Simulation summary

| Compound | Space group | System | Theory | Remark | Result |
|---|---|---|---|---|---|
| ordered In$_{0.25}$Al$_{0.75}$P | P$\bar{4}$3m | tin-on-phosphorus substitution, ordered alloy | r²SCAN | this charge state isn't settled | Bader charge of the Sn atom (defect charge +2) -0.81 e; Bader charge of the Sn atom (defect charge +1) -1.27 e |
| fluorinated rutile SnO$_{2}$(110) (9.3 F/nm²) | - | top Sn atom (originally bonded to 5 O and 1 F) carrying 2 OCH3 (the surface has 2 F fewer), 1.29 nm² surface cell | r2SCAN+rVV10 | a state may be metastable; sensitive to the slab's thickness | Bader charge of the Sn atom 2.56 e; total Bader charge of the ligands -1.17 e; outward displacement of the Sn atom 0.06 Å; length of the Sn atom's shortest bond to the surface 2.06 Å; number of the Sn atom's remaining bonds to the surface 4 |
| (001)-oriented SnF$_{4}$ surface | - | top Sn atom (originally bonded to 6 F) carrying 4 CH3COO (the surface has 4 F fewer), 1.65 nm² surface cell | r2SCAN+rVV10 | - | Bader charge of the Sn atom 2.63 e; total Bader charge of the ligands -2.27 e; outward displacement of the Sn atom 2.68 Å; length of the Sn atom's shortest bond to the surface 2.16 Å; number of the Sn atom's remaining bonds to the surface 1 |
| ferroelectric LiNbO$_{3}$ | - | tin-on-niobium substitution | r²SCAN | this charge state isn't settled | Bader charge of the Sn atom (defect charge +3) 2.56 e |